Calculated properties

[r2SCAN+U+rVV10] CuMg2O3 (space group P21/c) (remark: the magnetic order is undecided): net magnetic moment μ = 0.17 μB per atom
[DFT-PBEsol] SrCoSi (space group P4/nmm): net magnetic moment μ = 0.00 μB per atom
[DFT (r2SCAN)] Ti₄GaAlC₃ (space group P2/m): net magnetic moment μ = 0.00 μB per atom
[hybrid DFT (HSE06)] BiAs₃O₆ (space group R3̄m): net magnetic moment μ = 0.00 μB per atom
[DFT (r2SCAN)] Sr2Rh3 (space group Cmce) (remark: the magnetic order is undecided): net magnetic moment μ = 0.06 μB per atom
[DFT (r2SCAN)] Ti₅MoSn₃ (space group P6₃/mcm): net magnetic moment μ = 0.00 μB per atom
[DFT (r2SCAN)] La₃Ga₅O₁₂ (space group P1): net magnetic moment μ = 0.00 μB per atom
[HSE06+D3] Cu₂BeSnTe₄ (space group I4̄): net magnetic moment μ = 0.00 μB per atom
[DFT (r2SCAN)] Ag₂MgGeS₄ (space group I4̄): net magnetic moment μ = 0.00 μB per atom
[hybrid DFT (HSE06)] LiScIrSb (space group F4̄3m): net magnetic moment μ = 0.00 μB per atom
[DFT (r2SCAN)] LuMg₂ Laves phase: net magnetic moment μ = 0.00 μB per atom
[r2SCAN+U] KFeP2O7 (space group P21/c): net magnetic moment μ = 0.00 μB per atom
[DFT (r2SCAN)] CdAl₂GeAs₄ (space group I4̄2m): net magnetic moment μ = 0.00 μB per atom
[r2SCAN+D4] Ti₂Nb₄N₃I₂Cl₄ (space group C2/m): net magnetic moment μ = 0.00 μB per atom
[r2SCAN+rVV10] Bi2Sn2Se5 (space group P21/m): net magnetic moment μ = 0.00 μB per atom
[DFT (r2SCAN)] La4GeS2 (space group Cmcm) (remark: the magnetic order is undecided): net magnetic moment μ = 0.11 μB per atom
[DFT (r2SCAN)] Hf₃Zr₂Hg₂C₂N₂ (space group R3̄m): net magnetic moment μ = 0.00 μB per atom
[r2SCANh] Pt₁₅TcS₁₆ (space group C2/m): net magnetic moment μ = 0.09 μB per atom
[DFT (r2SCAN)] V2Al5Ge (space group P-4m2): net magnetic moment μ = 0.00 μB per atom
[r2SCAN+rVV10] Mg₃Sb₂As₂O₆F₆ (space group Fmm2): net magnetic moment μ = 0.00 μB per atom
[optB86b-vdW] Na2Li7As3 (space group P-3m1): net magnetic moment μ = 0.00 μB per atom
[r2SCAN+rVV10] CsCaAlTe₃ (space group Cmcm): net magnetic moment μ = 0.00 μB per atom
[DFT (r2SCAN)] MnPd₄ (space group I4/m): net magnetic moment μ = 0.00 μB per atom
[r2SCAN+rVV10] SnSbSe₂S₂ (space group P3̄m1): net magnetic moment μ = 0.00 μB per atom